Calculated properties

Q: What does RPBE//r2SCAN+rVV10 give for the reaction Co* + F* + HCl(g) → CoCl* + HF(g) at a top Co atom (originally bonded to 5 F) on CoF2 (110) (in-plane supercell area: 1.25 nm2) (remark: not checked against measurements; its electronic state is in doubt)?
A: The reaction energy for uptake of the ligand is -0.27 eV.

Q: What does rev-vdW-DF2//r2SCAN+rVV10 give for the reaction Ni* + F* + SiI4(g) → NiI* + SiFI3(g) at a top Ni atom (originally bonded to 5 F) on NiF2 (110) (in-plane supercell area: 1.20 nm2) (remark: not checked against measurements)?
A: The reaction energy for uptake of the ligand is -1.12 eV.

Q: What does rev-vdW-DF2//r2SCAN+rVV10 give for the reaction Hf(CH3COO)3* + F* + CH3COOH(g) → Hf(CH3COO)4* + HF(g) at a top Hf atom (originally bonded to 6 F; already out on the surface, 6.3 Å from its lattice site) on F-terminated m-HfO2(-111) (18.3 F nm⁻²) (with surface reconstruction, 1.31 nm² surface cell) (remark: not checked against measurements; crowded by its periodic images; includes a rearrangement of the surface; the surface has many rebuilt forms, and lower ones may exist; the surface is metastable, as it has a lower form)?
A: The reaction energy for uptake of the ligand is -0.09 eV.

Q: What does RPBE//r2SCAN+rVV10 give for the reaction Si(hfac)* + Hhfac(g) → Si(hfac)2* + H* (on O) at a top Si atom (originally bonded to 4 O) on amorphous SiO2 at a free-OH density of 1.4 nm⁻² (in-plane supercell area: 1.45 nm2) (remark: not checked against measurements; a state may be metastable; another Si also takes a fifth neighbour, which the equation doesn't show; crowded by its periodic images; one patch of a glass that a learned potential made; the site is in a strained three-membered ring; the surface is metastable, as it has a lower form)?
A: The reaction energy for uptake of the ligand is 0.09 eV.

Task: estimate the r2SCAN+rVV10 result for the reaction Ti(dmae)* + Hdmae(g) → Ti(dmae)2* + H* (on O) (dmae = 2-dimethylaminoethoxide) at a top Ti atom (originally bonded to 5 O) on pristine rutile TiO2(110) (in-plane supercell area: 1.15 nm2) (remark: not checked against measurements; a state may be metastable; crowded by its periodic images; sensitive to the slab's thickness).
Answer: reaction energy for uptake of the ligand -0.48 eV

Task: estimate the ωB97M-V//r2SCAN+rVV10 result for the reaction Sc(PEt3)* + PEt3(g) → Sc(PEt3)2* at a top Sc atom (originally bonded to 5 F) on ScF3(100) (5-fold-coordinated site) (in-plane supercell area: 1.62 nm2) (remark: not checked against measurements; a state may be metastable; includes a rearrangement of the surface).
Answer: reaction energy for uptake of the ligand 0.43 eV

Task: estimate the HSE06-D3(BJ)//r2SCAN+rVV10 result for the reaction La* + Hacnac(g) → La(acnac)* + H* (on O) (acnac = 4-iminopent-2-en-2-olate) at a top La atom (originally bonded to 6 O) on bare hexagonal La2O3(0001) (1.20 nm² cell) (remark: not checked against measurements).
Answer: reaction energy for uptake of the ligand -1.67 eV

Q: What does r2SCAN+rVV10 give for the reaction Sr(dmae)* + F* + Hdmae(g) → Sr(dmae)2* + HF(g) (dmae = 2-dimethylaminoethoxide) at a top Sr atom (originally bonded to 7 F) on SrF2 (111) (in-plane supercell area: 1.29 nm2) (remark: not checked against measurements; crowded by its periodic images)?
A: The reaction energy for uptake of the ligand is 0.32 eV.

Task: estimate the HSE06-D3(BJ)//r2SCAN+rVV10 result for the reaction Sn(NMe2)3* + F* + Ga(NMe2)3(g) → Sn(NMe2)4* + GaF(NMe2)2(g) at a top Sn atom (originally bonded to 6 F) on SnF4 (001) (in-plane supercell area: 1.65 nm2) (remark: not checked against measurements; a state may be metastable).
Answer: reaction energy for uptake of the ligand -0.17 eV

Task: estimate the RPBE//r2SCAN+rVV10 result for the reaction Zr(OiPr)3* + F* + iPrOH(g) → Zr(OiPr)4* + HF(g) at a top Zr atom (originally bonded to 6 F) on beta-ZrF4 (100) (in-plane supercell area: 1.54 nm2) (remark: not checked against measurements; a state may be metastable).
Answer: reaction energy for uptake of the ligand -0.20 eV

Task: estimate the ωB97M-V//r2SCAN+rVV10 result for the reaction Al* + F* + Zn(C2H5)2(g) → Al(C2H5)* + ZnF(C2H5)(g) at a top Al atom (originally bonded to 3 F and 3 O) on (0001) surface of fluorinated α-Al2O3, 10.2 F atoms/nm² (with surface reconstruction, 1.37 nm² surface cell) (remark: not checked against measurements; a state may be metastable; the surface has many rebuilt forms, and lower ones may exist).
Answer: reaction energy for uptake of the ligand 0.63 eV

Task: estimate the RPBE//r2SCAN+rVV10 result for the reaction Rh(acac)2* + Hacac(g) → Rh(acac)3* + 0.5 H2(g) at the added Rh atom (originally bonded to 3 Rh) on adatom on Rh(111) (in-plane supercell area: 1.55 nm2) (remark: not checked against measurements; a state may be metastable; crowded by its periodic images; its electronic state is in doubt; r2SCAN+rVV10's magnetism here may be an artefact).
Answer: reaction energy for uptake of the ligand 1.30 eV

Task: estimate the rev-vdW-DF2//r2SCAN+rVV10 result for the reaction Cr(CH3)2* + F* + Al(CH3)3(g) → Cr(CH3)3* + AlF(CH3)2(g) at a top Cr atom (originally bonded to 5 F) on CrF3(01-12) (5-fold-coordinated site) (in-plane supercell area: 1.27 nm2) (remark: not checked against measurements; a state may be metastable; includes a rearrangement of the surface; its electronic state is in doubt).
Answer: reaction energy for uptake of the ligand 0.93 eV

Task: estimate the rev-vdW-DF2//r2SCAN+rVV10 result for the reaction CdBr* + F* + SiBr4(g) → CdBr2* + SiFBr3(g) at a top Cd atom (originally bonded to 7 F) on CdF2 (111) (in-plane supercell area: 1.50 nm2) (remark: not checked against measurements).
Answer: reaction energy for uptake of the ligand -1.39 eV

Q: What does rev-vdW-DF2//r2SCAN+rVV10 give for the reaction Ga(acnac)* + Hacnac(g) → Ga(acnac)2* + H* (on O) (acnac = 4-iminopent-2-en-2-olate) at a top Ga atom (originally bonded to 3 O) on clean (010) facet of β-Ga2O3 (in-plane supercell area: 1.37 nm2) (remark: not checked against measurements; the surface is metastable, as it has a lower form)?
A: The reaction energy for uptake of the ligand is -1.83 eV.

Q: What does HSE06-D3(BJ)//r2SCAN+rVV10 give for the reaction Hf(OH)* + Cl* + H2O(g) → Hf(OH)2* + HCl(g) at a top Hf atom (originally bonded to 4 O and 3 Cl) on chlorinated monoclinic HfO2(-111), with 9.2 Cl per nm² (1.31 nm² cell) (remark: not checked against measurements; a state may be metastable; includes the strain of a crowded layer; may include a rearrangement of the surface)?
A: The reaction energy for uptake of the ligand is -0.06 eV.

Q: What does r2SCAN+rVV10 give for the reaction Mg* + CNCH3(g) → Mg(CNCH3)* at a top Mg atom (originally bonded to 5 Cl) on MgCl2 (10-14) (in-plane supercell area: 1.56 nm2) (remark: not checked against measurements)?
A: The reaction energy for uptake of the ligand is -0.88 eV.

Task: estimate the r2SCAN+rVV10 result for the reaction Pd* + Cl* + H2O(g) → Pd(OH)* + HCl(g) at a top Pd atom (originally bonded to 4 Cl) on (110) surface of α-PdCl2 (in-plane supercell area: 1.55 nm2) (remark: not checked against measurements).
Answer: reaction energy for uptake of the ligand 0.80 eV

Q: What does rev-vdW-DF2//r2SCAN+rVV10 give for the reaction Fe* + en(g) → Fe(en)* (en = ethylenediamine) at a top Fe atom (originally bonded to 5 Cl) on FeCl2(10-14) (1.50 nm² cell) (remark: not checked against measurements; its electronic state is in doubt)?
A: The reaction energy for uptake of the ligand is -1.66 eV.

Task: estimate the r2SCAN+rVV10 result for the reaction Co* + Cl* + HCOOH(g) → Co(HCOO)* + HCl(g) at the added Co atom (originally bonded to 4 Cl) on CoCl2(10-14) plus one CoCl2 unit (in-plane supercell area: 1.49 nm2) (remark: not checked against measurements).
Answer: reaction energy for uptake of the ligand -0.20 eV

Task: estimate the RPBE//r2SCAN+rVV10 result for the reaction Al* + F* + Ga(NMe2)3(g) → Al(NMe2)* + GaF(NMe2)2(g) at a top Al atom (originally bonded to 6 F) on 6-fold site of α-AlF3(01-12) (in-plane supercell area: 1.92 nm2) (remark: not checked against measurements).
Answer: reaction energy for uptake of the ligand 0.81 eV

Task: estimate the RPBE//r2SCAN+rVV10 result for the reaction Ba* + F* + Ga(NMe2)3(g) → Ba(NMe2)* + GaF(NMe2)2(g) at a top Ba atom (originally bonded to 7 F) on BaF2 (111) (in-plane supercell area: 1.48 nm2) (remark: not checked against measurements).
Answer: reaction energy for uptake of the ligand 1.68 eV

Task: estimate the r2SCAN+rVV10 result for the reaction In(CF3COO)* + F* + CF3COOH(g) → In(CF3COO)2* + HF(g) at a top In atom (originally bonded to 6 F) on InF3 (01-12) (in-plane supercell area: 1.17 nm2) (remark: not checked against measurements; a state may be metastable).
Answer: reaction energy for uptake of the ligand -0.11 eV

Q: What does rev-vdW-DF2//r2SCAN+rVV10 give for the reaction Zr(CH3COO)2* + F* + CH3COOH(g) → Zr(CH3COO)3* + HF(g) at the added Zr atom (originally bonded to 6 F) on β-ZrF4(100) bearing one additional ZrF4 unit (in-plane supercell area: 1.54 nm2) (remark: not checked against measurements; crowded by its periodic images)?
A: The reaction energy for uptake of the ligand is -0.35 eV.